With PBEsol on HSE06 geometries, we obtain for the Ga_Mg–Ti_Mg complex in B1 MgO (charge -1, spin 1, about C2v symmetry, nucleus: Mg with 6 O at 2.10 to 2.15 Å, 2.87 Å from the atom with the most spin, mean of 4 alike) (remark: the isotropic part lacks core polarization) a ²⁵Mg isotropic hyperfine coupling constant of -0.04 MHz and a ²⁵Mg axial hyperfine parameter b (A∥ = a + 2b) of -0.26 MHz.